When an O atom (bonded to 3 In and 1 Zn at 1.98 to 2.19 Å) in amorphous InGaZnO4 (cooled at 3 K/ps) (defect-free, quenched sample 7) is calculated with HSE06 on r2SCAN geometries (remark: such values missed their lab check; a learned potential made the glass), the C_Q(¹⁷O) is 1.36 MHz.